{"compound": "AlN (wurtzite), Zn content 16.7% and Ti content 16.7% of cation sites", "system": "(0001) film, +2% biaxial strain, one Al32Zn8Ti8N48 SQS", "method": "r2SCAN+rVV10", "remark": "the same calculation in HSE06 missed its lab check", "theoretical electronic band gap (counting any defect levels) [eV]": 1.61}
{"compound": "wurtzite ZnO with Mg on 50% of the cation sites", "system": "(0001) film at +1% biaxial strain, one quasi-random Zn24Mg24O48 cell, lowest unconstrained path found for polarization reversal in 48 formula units", "method": "HSE06 on r2SCAN+rVV10 geometries", "theoretical electronic band gap (at the transition state) [eV]": 3.71}